Computed values

Within PBE, the (100) face of LaPd₂Sb₂ (lanthanum palladium antimonide) (P4/nmm) (9.4 Å film) (remark: doubtful: the average over energy may be far from the value at the Fermi level itself, and can even change the other way) is found to have a N(E) within ~0.2 eV of EF of 0.534 states/eV per atom.
A (010) film of NbV (about 14 Å thick ({110} on the underlying cubic axes), with W for the outermost V) was studied in PBEsol, where its N(E) within ~0.2 eV of EF equals 1.248 states/eV per atom.
Within PBE, hexagonal close-packed K is found to have a N(E) within ~0.2 eV of EF of 0.740 states/eV per atom and a Fermi-surface average of vF of 7.928 10⁵ m/s.
the HfTaCN(112̄0) surface (R3m) (9.5 Å film) was studied in rev-vdW-DF2, where its N(E) within ~0.2 eV of EF equals 0.308 states/eV per atom.
Within PBEsol+D3(BJ), the In(0001) surface (P6₃/mmc) (19.4 Å film) is found to have a N(E) within ~0.2 eV of EF of 0.467 states/eV per atom.
Within LDA, the IrPtGeSi(010) surface (P2₁/m) (7.2 Å film) is found to have a N(E) within ~0.2 eV of EF of 0.464 states/eV per atom.
Within PBE, the (10-10) surface of ZrTiN2 (R-3m) (3.6 Å film) is found to have a N(E) within ~0.2 eV of EF of 0.715 states/eV per atom.
Within PBEsol, the L12 Fe₃Pt(111) surface (6.4 Å film) is found to have a N(E) within ~0.2 eV of EF of 1.311 states/eV per atom, a spin polarization ratio near the Fermi energy of -64.01 % and a maximum local spin moment of 2.801 Bohr magnetons.
Within vdW-DF-C09, the hexagonal diamond Sn(0001) surface (P6₃/mmc) (11.3 Å film, hydrogen-capped) (remark: doubtful) is found to have a N(E) within ~0.2 eV of EF of 0.025 states/eV per atom.
Within PBE, the cubic VC(001) surface (4.2 Å film) is found to have a N(E) within ~0.2 eV of EF of 0.501 states/eV per atom.
The (110) surface of CrAu4 (I4/m) (4.6 Å film) was studied in PBE, where its N(E) within ~0.2 eV of EF equals 0.536 states/eV per atom, its spin polarization ratio near the Fermi energy equals 47.29 % and its maximum local spin moment equals 3.404 Bohr magnetons.
the Ag-In-Sn compound Ag₂InSn (P2₁/m) was studied in r²SCAN, where its N(E) within ~0.2 eV of EF equals 0.315 states/eV per atom.
The (010) surface of TiB (Pnma) (4.6 Å film) was studied in r²SCAN, where its N(E) within ~0.2 eV of EF equals 0.832 states/eV per atom.
Within LDA, the (100) face of HfZrN (hafnium zirconium nitride) (Pmn2₁) (8.2 Å film) is found to have a N(E) within ~0.2 eV of EF of 0.782 states/eV per atom.
Within PBEsol+D3, the Au(111) surface (21.2 Å film) is found to have a N(E) within ~0.2 eV of EF of 0.249 states/eV per atom.
Within PBE, the Ag-Cu-Al compound AgCuAl₂ (Cm) is found to have a N(E) within ~0.2 eV of EF of 0.326 states/eV per atom and a Fermi-surface average of vF of 9.972 10⁵ m/s.